First-principles data

When Ti2Pt2CuPdAu2 [P-4m2] (1 + 1 superlattice) is calculated with OFR2 (remark: doubtful: it includes the strain energy of another functional's geometry), the E_f is -0.57 eV atom⁻¹.